Calculated properties

HfTiN2 (#123), (110) slab
functional: r2SCAN+rVV10
surface energy γ: 1.86 J m-2